| formula | symmetry | method | remark | m*e along the heaviest axis [m₀] | highest hole effective mass in any crystal direction [m₀] |
|---|---|---|---|---|---|
| gadolinium osmium oxide (Gd2OsO7) | Cmcm | r2SCAN meta-GGA | or more | 50 | 50 |